First-principles data

With r²SCAN, we obtain for Ti2Ni in I4/mmm (+2.4% biaxial strain in the (001) plane) a (001) out-of-plane strain of -2.640 %. Calculations on monoclinic MgPb₂SnTeS₃ in Pm with r2SCAN+rVV10 (remark: doubtful: the gap is so narrow that the bands may be inverted) yield a harmonic average of the effective mass of holes over crystal directions of 0.155 m_e. Calculations on InAlAsSb in P-4m2 with PBEsol yield a volume of 28.5 Å^3/atom. Calculations on La2NiSi3 in Pmm2 with r²SCAN yield a volumetric mass density of 5.532 g/cm3, a mean nearest-neighbor separation of 2.592 Å, a lattice parameter a of 4.090 Å, a b lattice parameter of 4.394 Å, a unit-cell parameter c of 7.028 Å and an average distance from the La site to its 12 nearest neighbors of 3.219 Å. With PET-OMat-S (machine-learned potential), we obtain for tetragonal CaYPt₂ in P4/mmm (uniaxial [001] strain of -0.75%) (remark: without LO-TO splitting) an ω_max(Γ) of 226 cm⁻¹. Calculations on FrBiF6 in R-3 with WC yield a calculated bandgap of 3.32 eV. Calculations on tetragonal ScAlPAs in P-4m2 with r²SCAN yield a formation energy of -0.84 eV atom⁻¹. With r²SCAN, we obtain for rhombohedral ordered SnS₀.₂₅Te₀.₇₅ in R-3m (uniaxial [11-20] strain of +2%) an E_strained − E_unstrained of 1.737 meV/atom and a uniaxial stress (+ tensile, − compressive) of 0.962 GPa. Calculations on CdZn2S3 in I-4m2 (+3% biaxial strain in the (001) plane) with PET-MAD-S 1.6 (machine-learned potential) yield an E_strained − E_unstrained of 7.963 meV/atom and a mean in-plane stress σ∥ (positive = tensile) of 1.927 GPa. Calculations on triclinic In₂SnSi₃O₁₁ in P1 with r2SCAN+D3(BJ) yield a calculated min. direct gap of 2.883 eV. Calculations on orthorhombic CrAu₅ in Cmmm ((001)-plane biaxial strain: -2.25%) with r2SCAN-L yield a total magnetic moment per atom of 0.00 Bohr magnetons per atom. With SevenNet-l3i5+D3(BJ) (machine-learned potential), we obtain for rhombohedral ScFClI in R3m a second-order elastic constant C44 of 4.63 GPa and a Hill-averaged Poisson ratio of 0.365.